First-principles data

Compound	System	Theory	Remark	Result
Ru(CH2CHCHCH2) adsorbed on Ru(10-15) with an O precoverage of 8.9 nm⁻²	cell cross-section 1.35 nm^2	RPBE//rev-vdW-DF2	the same calculation in rev-vdW-DF2 missed its lab check on clean surfaces; the layer rearranges into a higher form than its reference, and a lower one may exist; the search may have missed a lower arrangement of the layer	formation energy (reference species: Ru(s), CH4(g), H2(g)) 4.91 eV
interstitial C near the interface of amorphous Al2O3 on amorphous InGaZn4O7	5.7 Å into the amorphous InGaZn4O7 from interface 2, bonded to 3 O at charge +4, bonded to 1 In + 2 O at charge +2, Fermi level at the VBM of amorphous InGaZn4O7, against graphite	HSE	one site in one model; includes a wider rearrangement of the stack; not converged with the cell's size; an unsure charge correction; its depth differs with its charge; not checked against measurements	formation energy of the defect with charge q = +4 -7.59 eV